Computed values

At the optB88-vdW level, MoSeTe (C2/m) shows a volume of 23.9 Å³ per atom. According to HSE06, Sc2Ir4SnGe (P4/nmm) has a volume of 15.7 Å³ per atom.